{"compound": "Mo2WZrS6Te2", "space_group": "Cm", "method": "HSE06+D3(BJ)", "remark": "doubtful: it includes the strain energy of another functional's geometry", "energy of mixing ΔE_mix (reference states: W3ZrS6Te2 and Mo3ZrS6Te2, both in space group Imm2) [meV atom⁻¹]": 5.926}
{"compound": "MoW2ZrS6Te2", "space_group": "Imm2", "method": "HSE06+D3(BJ)", "remark": "doubtful: it includes the strain energy of another functional's geometry", "energy of mixing ΔE_mix (reference states: W3ZrS6Te2 and Mo3ZrS6Te2, both in space group Imm2) [meV atom⁻¹]": 13.46}